First-principles data

When the band of the bend of CH bonded to two C and Hf (mixed with the rock of CH3 bonded to N; the 2nd highest in wavenumber of 6 such; one mode per cell) at the reacting site after the step Si-H* + HfCp(NMe2)3 → Si-Hf(C5H5)(NMe2)2* + HNMe2 on Si(100)-(2×1)-H phase with all dimers doubly occupied as H–Si–Si–H (cell area 1.2 nm²) is calculated with rev-vdW-DF2 (remark: the product may have lower forms), the harmonic vibrational wavenumber ν̃ is 1242 cm-1.